Bis(cyclopentadienyl)dihydridomolybdenum adsorbed on a full inhibitor layer of bis(dimethylamino)dimethylsilane (bound by SiMe2(NMe2)2 → SiC4H12N* + C2H6N*; 1.3 per nm²) on clean W(110) surface (1.48 nm² of surface per supercell) was studied in optB88-vdW//r²SCAN+rVV10 (remark: not checked against measurements), where its molecular adsorption energy (negative if bound) equals -0.82 eV.

MoCl5 adsorbed on a full inhibitor layer of HCOOH (bound by HCOOH + OH* → CHO2* + H2O; 4.1 per nm²) on amorphous SiO2 with 4.1×10¹⁴ OH/cm² (1.45 nm² of surface per supercell) was studied in HSE06-D3(BJ)//r²SCAN+rVV10 (remark: not checked against measurements; one patch of a glass that a learned potential made; the slab has a lower form), where its molecular adsorption energy (negative if bound) equals -0.96 eV.

Within optB88-vdW//r²SCAN+rVV10, bis(tert-butylimido)bis(dimethylamido)molybdenum adsorbed on a full inhibitor layer of aniline (bound by aniline + OH* → C6H6N* + H2O; 4.5 per nm²) on amorphous Al2O3 with 7.2 OH per nm² (1.11 nm² cell) (remark: not checked against measurements; crowded by its periodic images; one patch of a glass that a learned potential made; the slab has a lower form) is found to have a molecular adsorption energy (negative if bound) of -1.11 eV.

RuO4 adsorbed on ruthenium (0001) surface with an ordered (2×2) oxygen adlayer in hcp hollows at 1/4 monolayer coverage (1.01 nm² of surface per supercell) was studied in rev-vdW-DF2//r²SCAN+rVV10 (remark: not checked against measurements; a lower, reacted state exists), where its molecular adsorption energy (negative if bound) equals -3.11 eV.

Within r²SCAN+rVV10, bis(ethylcyclopentadienyl)ruthenium adsorbed on a full inhibitor layer of butanethiol (bound by BuSH → C4H9S* + ½ H2; 5.9 per nm²), less one molecule per cell, on clean Mo(110) surface (1.54 nm² of surface per supercell) (remark: not checked against measurements) is found to have a molecular adsorption energy (negative if bound) of -0.69 eV.

Mo(CO)6 adsorbed on a full inhibitor layer of CF3COOH (bound by CF3COOH + NH2* → C2O2F3* + NH3; 3.4 per nm²), less one molecule per cell, on a-Si3N4 slab terminated by NH2 (4.3 nm⁻²) and NH (4.3 nm⁻²) (1.16 nm² of surface per supercell) was studied in rev-vdW-DF2//r²SCAN+rVV10 (remark: not checked against measurements; one patch of a glass that a learned potential made; the slab has a lower form), where its molecular adsorption energy (negative if bound) equals -0.53 eV.

Within optB88-vdW//r²SCAN+rVV10, (benzene)(1,3-cyclohexadiene)ruthenium adsorbed on a full inhibitor layer of bis(dimethylamino)dimethylsilane (bound by SiMe2(NMe2)2 → SiC4H12N* + C2H6N*; 1.1 per nm²) on bare TiN(100) slab (1.78 nm² of surface per supercell) (remark: not checked against measurements; its electronic state is in doubt) is found to have a molecular adsorption energy (negative if bound) of -0.88 eV.

Bis(ethylcyclopentadienyl)ruthenium adsorbed on clean Cu(111) surface (0.88 nm² of surface per supercell) was studied in rev-vdW-DF2//r²SCAN+rVV10 (remark: this method missed its lab check on desorption), where its molecular adsorption energy (negative if bound) equals -0.88 eV.